{"compound": "Zn6AuCo", "space_group": "No. 123", "method": "DFT (r2SCAN)", "atomic volume [A^3/atom]": 13.8}
{"compound": "RbLi7Si2O8", "space_group": "C2/m", "method": "DFT (r2SCAN)", "calculated min. direct gap [eV]": 5.71}